1. uncovered (0001) face of ruthenium, C atom (bonded to 2 H and 2 C) of intact adsorbed 3-hexyne, θ = 0.99 nm⁻²: r2SCAN ΔSCF on r2SCAN+rVV10 geometries (remark: its lab check passed, but had no case like this) BE(C 1s) relative to the Fermi edge with single-line experimental calibration 284.64 eV
2. the gas-phase dissociative ionization e⁻ + ZrCl4(NCMe) → ZrCl3(NCMe)⁺ + Cl + 2 e⁻, NCMe: acetonitrile: r2SCAN-D4//ωB97X-D3(BJ) (remark: not checked against measurements) reaction threshold energy from thermochemistry at 0 K 10.52 eV
3. amorphous WO3 slab with a surface OH density of 4.1 per nm², modeling the native oxide on tungsten, reaction O-H* + Ru(acac)3 → O-Ru(acac)2* + Hacac (Ru(acac)3 = tris(acetylacetonato)ruthenium), in-plane cell area 1.46 nm²: r2SCAN+rVV10 (remark: not checked against measurements; one patch of a glass that a learned potential made) ΔE, separated reactants → separated products -1.28 eV
4. gas-phase dissociation GeMe(NH2) → Ge(NH2) + CH3: r2SCAN-D4//ωB97X-D3(BJ) (remark: not checked against measurements) BDE at 0 K 2.54 eV
5. atomic O adsorbed on Si-terminated tetragonal MoSi2(112) precovered with 14.5 O per nm², 1.24 nm² cell: RPBE//rev-vdW-DF2 (remark: the same calculation in rev-vdW-DF2 missed its lab check on clean surfaces; the surface itself rearranges; the layer has a lower arrangement that the search missed; may include a further rebuilding of the surface) ΔE_form (ref. H2O(g) and H2(g)) -0.38 eV, weakening of adsorption relative to the clean surface (positive if weaker) 0.09 eV
6. the reaction Al(CH3CH(CH2)CH3)(iPr-amd)* → Al(CH3CH(CH2)CH3)* + iPr-amd* on Al/Co-terminated CoAl(110), iPr-amd: N,N'-diisopropylacetamidinate: harmonic transition-state theory on rev-vdW-DF2 (remark: this method missed its lab check on barriers) log10 of the forward rate constant in s⁻¹ at 200 °C 6.9, log10 of the forward rate constant in s⁻¹ at 300 °C 7.9, log10 of the forward rate constant in s⁻¹ at 400 °C 8.6, log10 of the reverse reaction rate per site in s⁻¹ at unit coverages and 300 °C 8.4
7. the aqueous reaction H2SO4 + Si(OH)3(OSi(OH)3) → Si(OH)3(OS(O)2(OH)) + Si(OH)4, undissociated molecules at 1 mol/L in pure water, no explicit solvent: ωB97M-V/SMD//B3LYP-D4 (remark: checked against only a few measurements) reaction Gibbs energy ΔrG at 25 °C 14.4 kJ mol⁻¹, electronic reaction energy 15.1 kJ mol⁻¹
8. gaseous MoCpH(CO)3⁺, doublet, cation of: tricarbonyl(cyclopentadienyl)hydridomolybdenum: ωB97X-D3(BJ) Mo partial atomic charge (Hirshfeld) 0.43 e, Hirshfeld (stockholder) charge of coordinated cyclopentadienyl 0.31 e, partial charge (Hirshfeld) of the lone H on central Mo -0.06 e, minimum Hirshfeld fragment charge of one carbonyl ligand 0.09 e, highest Hirshfeld charge on any carbonyl ligand 0.11 e, Hirshfeld spin density on Mo 0.70
9. PtSi in No. 62, freestanding 0.64-nm-diameter nanowire oriented along the [100] direction, 12 atoms per unit cell, composition Pt6Si6, T = 300 K, transport along the wire axis: r²SCAN (remark: not checked against measurements; partly reconstructed from the ideal cut) Sharvin conductance at a Fermi-level offset of -0.2 eV 1.41 G₀, Sharvin conductance at a Fermi-level offset of -0.1 eV 0.131 G₀, Sharvin conductance at a Fermi-level offset of +0.1 eV 0.166 G₀, Sharvin conductance at a Fermi-level offset of +0.2 eV 1.60 G₀
10. amorphous In-Ga-Zn oxide (In:Ga:Zn = 2:1:1), In atom (bonded to 6 O; to 5 O without the defect; 3.84 Å from the defect) at interstitial H (charge -1; as H on metal; nearest metals Ga at 1.5 Å, In at 2.3 Å, In at 2.9 Å, In at 3.1 Å and In at 3.3 Å): r²SCAN (remark: not checked against measurements; a learned potential made the glass; usually not the lowest form at this charge; includes a lasting rearrangement of the glass; without the cell's charged background, about 0.2 eV higher per unit of positive charge; with the core hole its sign may differ) initial-state contribution to the In 1s binding energy shift from the average over In atoms in the defect-free film 0.04 eV, initial-state In 1s core-level shift (CLS) from the same atom's binding energy in the pristine structure -0.15 eV
11. the gas-phase dissociative ionization e⁻ + TiCl3(OH) → TiCl3⁺ + OH + 2 e⁻: CCSD(T)//ωB97X-D3(BJ) (remark: not checked against measurements; some of this molecule's thresholds have a large triples correction) reaction threshold energy from thermochemistry at 0 K 13.40 eV
12. gaseous NbI2, name: niobium diiodide: ωB97M-V//ωB97X-D3(BJ) (remark: the doublet is spin-contaminated, so the true gap may differ much) change in electronic energy from quartet to doublet 0.50 eV